We ran WC on Co2PtNi2Al5 (space group P4mm) and found that its electronic DOS in a window of about ±0.2 eV centered on the Fermi energy is 0.511 states/eV per atom.